Simulation summary

compound	symmetry	case	functional	remark	result
bare (0001) surface of α-Al2O3	-	top Al atom (originally bonded to 3 O) carrying 3 Cl and 1 N2H4 (the surface has 3 H on its O atoms), cell area 1.37 nm²	r2SCAN+rVV10	a state may be metastable	Al Bader charge 2.50 e; total Bader charge of the ligands -2.53 e; distance the Al atom is displaced outwards 1.80 Å; shortest Al–surface bond length 1.81 Å; remaining surface coordination of the Al atom, ligands excluded 1
MgZnO2	Pmc21	Al_Mg defect, alloy with ordered site occupancies	r²SCAN	-	aluminum Bader net charge at a total defect charge of +1 2.56 e